Calculations on H2S adsorbed on hydroxylated monoclinic ZrO2(001) with 7.5 × 10¹⁴ bridging OH per cm² (adsorbed as the whole molecule, 0.93 per square nanometre) with RPBE-D3//r2SCAN+rVV10 (remark: not checked against measurements) yield a ΔE_ads (negative means binding) of -0.40 eV.

Calculations on the recoil ejection of Ge from the surface of clean Ge(100)-p(2×2) with buckled dimers (1.28 nm² cell at 0 K, one run after an energy transfer of 6.674 eV knocks the outermost Ge outward along the normal, initially 3 Ge–Ge bonds to the surface) with r2SCAN molecular dynamics yield an instantaneous Ek of Ge in the surface-normal direction at 144.48 fs of 0.79 eV, an instantaneous Ek of Ge in the surface-normal direction at 177.44 fs of 0.59 eV and an instantaneous Ek of Ge in the surface-normal direction at 224.69 fs of 0.43 eV.

With r2SCAN on r2SCAN+rVV10 geometries, we obtain for intact adsorbed CO2 on clean Si(100)-p(2×2) with buckled dimers (at a coverage of 0.85/nm²) a ΔVL on adsorption with respect to the adsorbate-free substrate of 0.64 eV.

Calculations on the reaction O-Sn(NMe2)3* + OH → O-Sn(NMe2)2(OH)* + NMe2 (ligand's substitution by a radical; following O-H* + Sn(NMe2)4 → O-Sn(NMe2)3* + HNMe2; the grafted Sn is bonded to one O of the surface) on α-cristobalite SiO2(101) with 4.9 Q3 silanols (single Si-OH) per nm² (1.63 nm² simulation cell) with rev-vdW-DF2//r2SCAN+rVV10 (remark: not checked against measurements; the saddle may be that of another motion) yield an apparent barrier referenced to separated reactants of -1.83 eV and an activation energy of the reverse reaction starting from the adsorbed products of 0.20 eV.